Calculations on Y3GaN4 (space group P3m1) (at 8 GPa) with PBE yield a V/N of 15.3 A^3/atom. With PBE, we obtain for RuPdGe (space group P4/nmm, #129) (biaxial ε∥ = -1.5%, (001) plane) a V/N of 15.5 A^3/atom.